Simulation summary

1. [Sb(SO₄)(OH)(H₂O)₃]⁰(aq), square pyramidal, singlet, ligand bound by 1 sulfuryl O; ligand, in any protonation state: sulfate: ωB97M-V/SMD//B3LYP-D4 with 12 explicit outer waters total IAO charge of the explicit outer hydration shell 0.02 e
2. [Ga(HO₂)(OH)(H₂O)₄]⁺(aq), octahedral, singlet, ligand bound by 1 O, protonated at O; ligand, in any protonation state: peroxide: ωB97M-V/SMD//B3LYP-D4 with 12 explicit outer waters total IAO charge of the explicit outer hydration shell 0.34 e
3. [Ru(NH₃)₆]3+ cation in aqueous media, octahedral, one unpaired electron: ωB97M-V/SMD//B3LYP-D4 with 12 explicit outer waters total IAO charge of the explicit outer hydration shell 0.37 e
4. aqueous [Ru(C2H3N)(H2O)5]³⁺, octahedral, doublet, ligand bound by 1 N; ligand, in any protonation state: acetonitrile: ωB97M-V/SMD//B3LYP-D4 with 12 explicit outer waters total IAO charge of the explicit outer hydration shell 0.93 e